Computed values

crystal & space group & theory & result \\
\hline
ZrNbGe & Pnma & r2SCAN meta-GGA & nearest neighbours (Nb–Ge) 2.66 Å; nearest neighbours (Zr–Ge) 2.80 Å \\
Rb2GeCl5F & I4mm & r²SCAN+rVV10 & nearest neighbours (Ge–F) 1.79 Å; nearest neighbours (Ge–Cl) 2.30 Å; nearest neighbours (Rb–Cl) 3.41 Å \\
Ca2TaPt4Ga3 intermetallic & P-4m2 & r2SCAN meta-GGA & nearest neighbours (Pt–Ga) 2.49 Å; nearest neighbours (Ta–Pt) 2.60 Å; nearest neighbours (Ca–Ga) 3.16 Å \\
bismuth manganese palladium oxide Bi2MnPd3O8 & P-1 & r²SCAN+U & nearest neighbours (Mn–O) 1.93 Å; nearest neighbours (Pd–O) 1.98 Å; nearest neighbours (Bi–O) 2.26 Å \\
Au3SbTe & R3m & r²SCAN+rVV10 & nearest neighbours (Au–Sb) 2.55 Å; nearest neighbours (Au–Te) 2.60 Å \\
CaPtTeO6 & P312 & r2SCAN meta-GGA & nearest neighbours (Te–O) 1.94 Å; nearest neighbours (Pt–O) 2.01 Å; nearest neighbours (Ca–O) 2.37 Å \\
AgGa(SeO4)2 & P-3 & r2SCAN meta-GGA & nearest neighbours (Se–O) 1.62 Å; nearest neighbours (Ga–O) 1.96 Å; nearest neighbours (Ag–O) 2.85 Å \\
Ca2RhPt3 intermetallic & R-3m & r2SCAN meta-GGA & nearest neighbours (Rh–Pt) 2.69 Å; nearest neighbours (Ca–Pt) 3.14 Å \\
TaCo2Au intermetallic & P4/mmm & r2SCAN meta-GGA & nearest neighbours (Co–Au) 2.64 Å; nearest neighbours (Ta–Co) 2.64 Å \\
La3Ga3Al intermetallic & C2/m & r2SCAN meta-GGA & nearest neighbours (Ga–Ga) 2.62 Å; nearest neighbours (Ga–Al) 2.64 Å; nearest neighbours (La–Ga) 3.19 Å \\
Y8CuSe7 & Fm-3m & r2SCAN meta-GGA & nearest neighbours (Y–Cu) 2.74 Å; nearest neighbours (Y–Se) 2.89 Å \\
sarrabusite (Pb5Cu(SeO3)4Cl4) & - & r2SCAN meta-GGA & nearest neighbours (Se–O) 1.68 Å; nearest neighbours (Cu–O) 1.99 Å; nearest neighbours (Pb–O) 2.46 Å; nearest neighbours (Cu–Cl) 2.69 Å; nearest neighbours (Pb–Cl) 2.93 Å \\
Sr3Zn3In2 intermetallic & Cmcm & r2SCAN meta-GGA & nearest neighbours (Zn–Zn) 2.71 Å; nearest neighbours (Zn–In) 2.79 Å; nearest neighbours (Sr–Zn) 3.28 Å \\
Fr2NpBr6 & Fm-3m & r²SCAN+U & nearest neighbours (Np–Br) 2.77 Å; nearest neighbours (Fr–Br) 4.00 Å \\
La8Mg & I4/mmm & r2SCAN meta-GGA & nearest neighbours (La–Mg) 3.57 Å; nearest neighbours (La–La) 3.62 Å \\
Ba3Si3ON5Cl & Cc & r2SCAN meta-GGA & nearest neighbours (Si–N) 1.70 Å; nearest neighbours (Si–O) 1.74 Å; nearest neighbours (Ba–N) 2.76 Å; nearest neighbours (Ba–Cl) 2.96 Å \\